Calculated properties

When a carbon divacancy (V(C)–V(C)) in 4H-SiC (P63mc) (4H polytype, charge 0, on the C site with 4 Si at 1.89 Å, atom: Si with 3 C at 1.85 to 1.87 Å, 2.0 Å from the defect) is calculated with PBEsol ΔSCF on r2SCAN geometries (remark: such values missed their lab check; the frozen core may make Si's shifts 10 to 20% too large), the Si 2p core-level shift relative to the same site in the perfect crystal is 0.07 eV and the Si 2p core-level shift with respect to the site-averaged pristine bulk value is 0.05 eV.

We ran TASK on r2SCAN geometries on Sb-doped SiGe (F-43m, 8.7×10²⁰ cm⁻³, 3.7% of Si sites substituted) (chemically ordered alloy, periodic neutral impurities, r2SCAN lattice of the undoped host, spin-orbit coupling neglected) (remark: not checked against measurements) and found that its EF − EC (undoped host with the same number of electrons in jellium) is 0.263 eV.

When carbon replacing one titanium atom 0.6 Å below the C54 TiSi2(131) surface terminated by silicon and titanium (off-site relaxation of C, indices for a cell with a < b < c) is calculated with rev-vdW-DF2 (remark: metastable, as a structure with a displaced host atom lies lower), the C height above the topmost atoms of the clean surface is -0.97 Å, the off-site relaxation distance of carbon is 1.33 Å, the distance from the carbon atom to its nearest silicon neighbor is 1.88 Å, the distance from the carbon atom to its nearest titanium neighbor is 2.21 Å, the Bader effective charge of C is -2.38 e and the largest atomic displacement in the host lattice is 1.00 Å.

We ran transition-state theory on rev-vdW-DF2//r2SCAN+rVV10 on the reaction Hf(NEtMe)4 → Hf(NEtMe)3* + NEtMe* (Hf(NEtMe)4 = tetrakis(ethylmethylamido)hafnium) at a full inhibitor layer of acetylacetone (enol) (bound by Hacac → C5H7O2* + ½ H2; 2.7 per nm²) on pristine W(110) (in-plane cell area 1.48 nm², pressure of the gas 10 Pa) (remark: not checked against measurements; from a constrained structure, not a true saddle; the final products' energy is unknown; with estimated vibrations) and found that its log10 of the net turnover frequency in s⁻¹ at 150 °C, neglecting competing reactions is -74.2, its log10 of the net turnover frequency in s⁻¹ at 250 °C, neglecting competing reactions is -61.4 and its log10 of the net turnover frequency in s⁻¹ at 350 °C, neglecting competing reactions is -52.6.

When the gas-phase dissociation Hf(NMe2)3(OiPr)⁻ → Hf(NMe2)2(OiPr) + NMe2⁻ is calculated with ωB97M-V//ωB97X-D3(BJ) (remark: not checked against measurements; the ion is at best metastable), the dissociation energy (T = 0 K) is 2.96 eV.

When the reaction H* + H* → H2(g) (recombinative desorption) at neighbouring atoms of two dimers in one row (Si-H and Si-H) on H-passivated Si(001)-(2×1) with a single P atom in the closest equivalent top-layer position that has no bond to the reaction site (no H on P, 2.36 nm² surface cell) is calculated with transition-state theory on HSE06-D3(BJ)//r2SCAN+rVV10 (remark: r2SCAN+rVV10 missed its lab check on barriers), the log k (base 10, s⁻¹), 400 °C is -3.0, the log k (base 10, s⁻¹), 600 °C is 0.9, the log k (base 10, s⁻¹), 800 °C is 3.4 and the log k (base 10, s⁻¹), 1000 °C is 5.1.

We ran r2SCAN+rVV10 on a surface Ga atom (bonded to 4 O, and to S of the adsorbate; 1.9 Å below the adsorbate-free surface's top heavy atom) beside the adsorbed product of the step OH* + EtSH → SEt* + H2O on OH-covered β-Ga2O3(010) (terminal hydroxyl density 5.8 nm⁻², bridging hydroxyl density 5.8 nm⁻²) (0.73 nm⁻² coverage) (remark: the product may have lower forms) and found that its minimum Ga–O bond length is 1.88 Å, its longest Ga-O bond distance is 2.07 Å and its length of the Ga-S bond to the adsorbed species is 2.29 Å.

When an oxygen divacancy (V(O)–V(O)) in hexagonal La2O3 (P-3m1) (charge +1, spin 1/2, on the O site with 6 La at a mean 2.73 Å and the O site with 4 La at a mean 2.39 Å, about Cs symmetry, nucleus: La with 6 O at 2.32 to 2.76 Å, 6.82 Å from the atom with the most spin, mean of 2 alike) is calculated with HSE06, the Voronoi spin population of the atom is 0.087 electrons, the integrated s spin density inside the atomic PAW sphere is 0.002 electrons, the spin-up minus spin-down p occupation in the atom's PAW sphere is 0.007 electrons, the d-orbital spin population in the atom's PAW sphere is 0.015 electrons and the f-orbital spin population in the atom's PAW sphere is 0.003 electrons.

We ran LDA on wurtzite GaN with La on 33.3% of the cation sites ((0001) film at -1% biaxial strain, one quasi-random Ga32La16N48 cell) (remark: not checked against measurements) and found that its clamped static relative permittivity perpendicular to the c axis is 18.23 and its ε∥(0) for E ∥ c at fixed strain is 20.32.

When a Zn atom (bonded to 4 O at 1.87 to 2.19 Å) in amorphous oxide with a metal composition of In:Ga:Zn = 4:1:1 (sample 1, generated by quenching, no defect introduced) is calculated with LAK on r2SCAN geometries (remark: such values missed their lab check; a learned potential made the glass), the QCC C_Q for Zn-67 is 29.8 MHz.

We ran ωB97X-D3(BJ) on gaseous Ti(tBu)Cl3⁺ (doublet, cation of: (tert-butyl)trichlorotitanium) (remark: the ion is at best metastable) and found that its widest Cl–Ti–Cl angle is 111 °.

We ran PBEsol on P42/nmc-phase Hf0.5Zr0.5O2 whose cation sites are 12.5% Cr and whose O sites are 3.12% vacant, the vacancies compensating the dopant (stress-free, Hf14Zr14Cr4O62 SQS supercell, one configuration) (remark: not checked against measurements; the tetragonal cell is distorted, and is tetragonal only on average) and found that its tr(ε∞)/3 is 5.60.

We ran HSE06 on r2SCAN geometries on an O atom (bonded to 3 In and 1 Zn; 3.81 Å from the defect) at an O vacancy (charge 0; the missing O was bonded to 1 In, 1 Ga and 1 Zn; nearest metals Ga at 1.4 Å, In at 1.8 Å, Zn at 2.4 Å, Zn at 3.2 Å and Zn at 3.3 Å) in amorphous oxide with a metal composition of In:Ga:Zn = 1:1:2 (remark: such values missed their lab check; a learned potential made the glass) and found that its ¹⁷O C_Q is 2.80 MHz.

We ran r2SCAN + Boltzmann transport with a constant mean free path on SrAuSi3 (I4mm) (r2SCAN structure) (remark: this method missed its lab check; so anisotropic that a polycrystal's value can lie far from the mean) and found that its 1/(e·abs(mean RH)) at 295 K is 0.797 ×10²² cm⁻³ and its Hall-effect mobility at 295 K per nm of carrier mean free path is 4.30 cm²/(V s).

When the reaction GeH3SiH3(g) → GeH3* + SiH3* (dissociative adsorption) at two bonded surface atoms (bare Si and bare Si) on otherwise hydrogen-terminated Si(110) surface (simulation cell of area 1.25 nm²) is calculated with r2SCAN+rVV10, the saddle-point distance R(Ge···Si) of the bond formed in the reaction is 2.71 Å, the Si-Si distance at the transition state (a bond that the reaction forms) is 2.46 Å and the TS bond length of the scissile Ge-Si bond is 2.52 Å.

We ran HISS on a Si dangling bond (backed by three O) near the interface of SiO2 on Si(001) (model 3) (3.6 Å into the amorphous SiO2 from interface 2, total charge 0, reaction: Si• + NH3 → Si-NH2 + H) (remark: one path at one site in one model; the bonds that change differ from those named; not checked against measurements) and found that its transition-state energy relative to the isolated neutral dangling bond and gas-phase NH3 is 0.38 eV.

We ran r2SCAN+rVV10//rev-vdW-DF2 on Cu(CF3C(O)CC(CF3)O)(vtms) adsorbed on Al-terminated θ-CuAl2(001) (vtms: vinyltrimethylsilane, SiC5H12) (remark: the same calculation in rev-vdW-DF2 missed its lab check) and found that its formation energy (against Cu(s), CH4(g), SiH4(g), H2O(g), HF(g) and H2(g)) is 11.02 eV.

We ran RPBE on rescaled r2SCAN geometries on a free-standing 1.22 nm thick (100) film of PtAl (P213) (10 atomic layers, both faces Al/Pt-terminated and cut 0.92 Å above the next Al/Pt layer, 300 K, current along the less conductive in-plane <100> axis) (remark: not checked against measurements) and found that its Sharvin conductance per unit width is 5.10 G₀/nm, its Sharvin conductance per unit cross section GSh/A is 0.320 ×10¹⁵ S/m², its ratio of ballistic conductance per cross-sectional area to that of the bulk is 1.38 and its conductivity relative to bulk at the same constant relaxation time is 1.40.

When a single N-for-O substitution in an amorphous oxide with cation composition In:Ga:Zn = 2:2:1 (O site, original bond lengths 1.86 Å (Ga), 2.09 Å (In), 2.23 Å (In), Fermi energy at the CBM, relative to ½N2 and ½O2) is calculated with r2SCAN (remark: a learned potential made the glass; not checked against measurements, and a related check on crystals missed; one site in one model; includes a lasting rearrangement of the glass), the E_f (q = +1) is 5.50 eV.

We ran PBEsol on rutile-type TiO2 ((100) film clamped to the lattice of IrO2, space group Pnn2) (remark: not checked against measurements) and found that its calculated bandgap energy is 2.17 eV.

When the reaction cyclo[CH(Si)CHCHCHCH]* → (Cp)* + Si* on Si-terminated ZrSi2(021) (axes c < a < b) is calculated with RPBE//rev-vdW-DF2 (remark: not checked against measurements), the energy change of the surface reaction, each species adsorbed on its own is 0.11 eV.

We ran r2SCAN + defect scattering theory on an Al vacancy (V(Al)) in Pt2Al3 (P-3m1) (Al sublattice, 2d sites) (remark: not checked against measurements) and found that its Δρ0,avg/c in the dilute limit is 13.8 μΩ cm per at.%, its a-axis residual resistivity per atomic percent in the dilute limit is 8.91 μΩ cm per at.% and its out-of-plane (c-axis) residual resistivity per at.%, dilute limit is 23.7 μΩ cm per at.%.

When the gas-phase dissociative electron attachment e⁻ + MoO2(NEt2) → MoO2 + NEt2⁻ is calculated with ωB97M-V//ωB97X-D3(BJ) (remark: not checked against measurements), the thermochemical onset at 0 K is 3.16 eV.

We ran r2SCAN+rVV10 on the reaction O-H* + HfI4 → O-HfI3* + HI at a full inhibitor layer of aniline (bound by aniline + OH* → C6H6N* + H2O; 4.2 per nm²), less one molecule per cell, on amorphous HfO2 with 6.7 OH/nm² (supercell area of 1.19 nm²) (remark: one patch of a glass that a learned potential made) and found that its reacting H···I separation at the transition state is 1.71 Å, its reacting Hf···O separation at the transition state is 2.10 Å, its reacting O···H separation at the transition state is 1.70 Å and its reacting Hf···I separation at the transition state is 3.08 Å.